DFT results

DFT (PBEsol) run on Mg5HfAu6 (space group C2/m), (100) surface, 13.9 Å film finished: surface formation energy = 0.92 J/m^2